Computed values

compound; symmetry; method; result; measured
Ga2O3 (gallium oxide); C2/m, monoclinic; HSE; theoretical Eg^dir 2.89 eV; Ga2O3 (β, C2/m): smallest direct gap = 4.9 eV (ARPES)
CsNaLiGaAs2; Pbcm, orthorhombic; HSE06+D3; "theoretical Eg^dir 1.61 eV; theoretical band gap including spin-orbit coupling 1.53 eV; mass per unit volume 4.59 g cm⁻³; energy above the convex hull of competing phases 29 meV per atom"; -
pseudobrookite-type Sc2TiO5; -; HSE; theoretical Eg^dir 5.02 eV; -
KLaSe2 (potassium lanthanum selenide); R-3m, rhombohedral; HSE; "theoretical Eg^dir 3.41 eV; theoretical band gap including spin-orbit coupling 2.85 eV"; -
KCuIr2S4 (potassium copper iridium sulfide); P-3m1, trigonal; HSE; "theoretical Eg^dir 2.46 eV; theoretical band gap including spin-orbit coupling 2.22 eV; mass per unit volume 6.64 g cm⁻³; energy above the convex hull of competing phases 11 meV per atom"; -
Ca2LaZn2Si2O8(AsO4); I4_1/acd, tetragonal; HSE; theoretical Eg^dir 4.68 eV; -
Hf3Zr3W4N6S8Br4F2; P3, trigonal; HSE; theoretical Eg^dir 2.04 eV; -
Cs8TaNbAs2S6; P1, triclinic; HSE06+D3; "theoretical Eg^dir 2.61 eV; theoretical band gap including spin-orbit coupling 2.51 eV; mass per unit volume 4.45 g cm⁻³; energy above the convex hull of competing phases 62 meV per atom"; -